Task: estimate the PBEsol result for orthorhombic HfSnS4 [No. 65].
Answer: density of states within about 0.2 eV of the Fermi level 0.107 states/eV per atom